[DFT-r2SCAN] hexagonal Nd3CuSiS7 [P6_3, hexagonal]: C11 = 126 GPa, C12 = 42.0 GPa, C13 = 50.3 GPa, C33 = 109 GPa, C44 = 37.7 GPa
[DFT-r2SCAN] monoclinic KH4C2PO6 [P2_1, monoclinic]: C11 = 24.1 GPa, C12 = 11.3 GPa, C13 = 17.3 GPa, C22 = 49.1 GPa, C23 = 10.7 GPa, C33 = 46.2 GPa
[r²SCAN + SOC] cubic perovskite AgZnF3, p-type carriers: thermoelectric power at 300 K and a carrier density of 1e+18 cm⁻³ = 728 μV/K, thermoelectric power at 300 K and a carrier density of 1e+19 cm⁻³ = 530 μV/K, thermoelectric power at 300 K and a carrier density of 1e+20 cm⁻³ = 332 μV/K, thermoelectric power at 300 K and a carrier density of 1e+21 cm⁻³ = 135 μV/K
[r²SCAN+rVV10] tetragonal BaAu2F12 [P-4m2, tetragonal] (remark: without LO-TO splitting): highest-frequency Γ mode without LO–TO splitting = 648 cm^-1
[r²SCAN+rVV10] triclinic C8H6O2N2S4 [P-1, triclinic]: phonon free energy F_ph(50 K) = 172 meV atom⁻¹, phonon free energy F_ph(100 K) = 170 meV atom⁻¹, phonon free energy F_ph(200 K) = 163 meV atom⁻¹, phonon free energy F_ph(298 K) = 151 meV atom⁻¹, phonon free energy F_ph(600 K) = 93 meV atom⁻¹, phonon free energy F_ph(1000 K) = -26 meV atom⁻¹
[DFT-r2SCAN] NaTm(SO4)2 [P21/m]: phonon free energy F_ph(50 K) = 90 meV atom⁻¹, phonon free energy F_ph(100 K) = 88 meV atom⁻¹, phonon free energy F_ph(200 K) = 78 meV atom⁻¹, phonon free energy F_ph(298 K) = 62 meV atom⁻¹, phonon free energy F_ph(600 K) = -20 meV atom⁻¹, phonon free energy F_ph(1000 K) = -179 meV atom⁻¹
[HSE06 + SOC] monoclinic BiIn3S4 [Cc, monoclinic], p-type carriers: thermoelectric power at 900 K and a carrier density of 1e+18 cm⁻³ = 480 μV/K, thermoelectric power at 900 K and a carrier density of 1e+19 cm⁻³ = 508 μV/K, thermoelectric power at 900 K and a carrier density of 1e+20 cm⁻³ = 314 μV/K, thermoelectric power at 900 K and a carrier density of 1e+21 cm⁻³ = 121 μV/K
[DFT-r2SCAN] AgCrZrS4 [P2/m]: average Ag vibrational frequency ω_av = 64 cm^-1, average Cr vibrational frequency ω_av = 209 cm^-1, average Zr vibrational frequency ω_av = 148 cm^-1, average S vibrational frequency ω_av = 247 cm^-1
[DFT-r2SCAN] hexagonal MgRh6As4 [P-6m2, hexagonal]: average Mg vibrational frequency ω_av = 152 cm^-1, average Rh vibrational frequency ω_av = 146 cm^-1, average As vibrational frequency ω_av = 194 cm^-1
[r²SCAN + SOC] tetragonal ordered Mg0.2Cd0.8O [I-4, tetragonal] (remark: The undoped crystal's own electrons and holes change the coefficient by 10 μV/K or more up to 10¹⁸ per cm³ at 600 K and up to 10¹⁹ at 900 K, and the second set's often at heavier doping and lower temperature too. Those values, of which some even have their sign reversed, hang on the gap, and on giving electrons and holes the same relaxation time. r2SCAN usually makes a gap too narrow. HSE06 gives these bands a gap of 1.62 eV): intrinsic σ/τ along the a axis at 600 K = 0.014 ×10¹⁸ per Ω m s, intrinsic σ/τ along the a axis at 900 K = 0.22 ×10¹⁸ per Ω m s, intrinsic electrical conductivity in the c direction divided by the relaxation time at 600 K = 0.014 ×10¹⁸ per Ω m s, intrinsic electrical conductivity in the c direction divided by the relaxation time at 900 K = 0.22 ×10¹⁸ per Ω m s
[DFT-r2SCAN] cubic Zn4P6N12Te [I-43m, cubic]: √⟨u²⟩ per Cartesian component for Zn at 298 K = 0.076 Å, √⟨u²⟩ per Cartesian component for P at 298 K = 0.053 Å, √⟨u²⟩ per Cartesian component for N at 298 K = 0.066 Å, √⟨u²⟩ per Cartesian component for Te at 298 K = 0.078 Å
[DFT-r2SCAN] Pr3WO6(BO3) [P63] (remark: signs depend on the cell's orientation): SHG tensor component d33 = -1.44 pm/V, SHG tensor component d31 = 0.35 pm/V